crystal  symmetry  case  method  electronic density of states near the Fermi level (within about 0.2 eV) [states/eV per atom]  spin polarization near the Fermi level [%]  largest on-site spin moment [μ_B]
CsMn2P2 (101)  I4/mmm  7.4 Å film  PBE  0.438  -52.07  2.917